Zn2SnTe3 (P-3m1) by DFT-r2SCAN => volume 26.0 Å³ per atom
Y2OsPt3Si4 (P-4m2), (001) plane strained biaxially by +1.2% by DFT-HSE06 => volume 17.0 Å³ per atom